{"compound": "HfNbAlC", "space_group": "P-3m1", "system": "ordering with P-3m1 symmetry, 17% of pairs unlike", "method": "PW91", "N(E) within ~0.4 eV of E_F [states/eV per atom]": 0.358}
{"compound": "ordered WS0.25Te1.75", "space_group": "Cm", "method": "HSE06@PBE", "calculated band gap [eV]": 1.04}